We ran r²SCAN on the 96 O atoms in amorphous InGaZnO4 of low density (5.53 g/cm³) (defect-free, quenched sample 5) (remark: not checked against measurements; a learned potential made the glass) and found that its average initial-state chemical shift in O 1s binding energy for the 7 atoms coordinated to 2 Ga and 1 Zn, with respect to the mean over all oxygen atoms is 0.15 eV, its average initial-state chemical shift in O 1s binding energy for the 6 atoms coordinated to 1 Ga and 2 Zn, with respect to the mean over all oxygen atoms is 0.10 eV, its average initial-state chemical shift in O 1s binding energy for the 7 atoms coordinated to 1 Ga and 3 Zn, with respect to the mean over all oxygen atoms is -0.13 eV, its average initial-state chemical shift in O 1s binding energy for the 10 atoms coordinated to 2 In and 1 Ga, with respect to the mean over all oxygen atoms is -0.06 eV, its mean O 1s core-level binding-energy shift for the 9 sites with 2 In, 1 Ga and 1 Zn nearest neighbors (initial state, relative to the mean of all O sites) is 0.31 eV and its average initial-state chemical shift in O 1s binding energy for the 4 atoms coordinated to 2 In and 1 Zn, with respect to the mean over all oxygen atoms is -0.45 eV.

When the 11 non-hydroxyl O atoms (those within 4 Å of the defect) at interstitial H (charge -1; as a hydroxyl; nearest metals Ga at 2.3 Å, Ga at 2.8 Å, In at 2.9 Å, Zn at 2.9 Å and In at 3.3 Å) in In-Ga-Zn oxide (amorphous, 2:2:1 metal atomic ratio) is calculated with r²SCAN (remark: not checked against measurements; a learned potential made the glass; metals trap two of the electrons, and in HSE06 such forms are almost never as stable as charge +1; includes a lasting rearrangement of the glass; without the cell's charged background, about 0.2 eV higher per unit of positive charge), the mean initial-state chemical shift in O 1s binding energy with respect to the same sites in the defect-free host is 0.02 eV.

We ran PBEsol on HSE06 geometries on the model's 18 O atoms bonded to two Si in the amorphous SiO2 on the channel's lower face in a stack of (001) silicon with Al2O3 over an interlayer of SiO2 (remark: atoms' shifts narrowly missed their lab check; one small model of the interface; includes this model's interface dipole) and found that its mean initial-state O 1s chemical shift referenced to the average binding energy in the interior of the amorphous SiO2 on the upper channel surface is -0.06 eV, its minimum initial-state ΔBE(O 1s) vs. the interior average of the amorphous SiO2 on top of the channel is -0.51 eV and its max. initial-state O 1s BE shift vs. the mean line inside a-SiO2 on the channel's top face is 0.36 eV.

We ran r²SCAN on the 12 O atoms (those within 4 Å of the defect) at an O vacancy (charge +2; the missing O was bonded to 2 In and 1 Zn; nearest metals In at 2.1 Å, In at 2.4 Å, Zn at 2.7 Å, Ga at 3.1 Å and Zn at 3.4 Å) in In-Ga-Zn oxide (amorphous, 2:1:2 metal atomic ratio) (remark: not checked against measurements; a learned potential made the glass; without the cell's charged background, about 0.2 eV higher per unit of positive charge) and found that its mean initial-state chemical shift in O 1s binding energy with respect to the same sites in the defect-free host is 0.33 eV.